Simulation summary

Compound	Theory	Remark	DH_298 (bond dissociation enthalpy) [kJ mol⁻¹]
gas-phase reaction GaMe(OMe)2 → GaMe(OMe) + OMe	ωB97M(2)//PBE0-D3(BJ)	not checked against measurements	381.7
the gas-phase reaction GeCl3Br → GeCl2Br + Cl	r2SCAN-D4//PBE0-D3(BJ)	-	354.2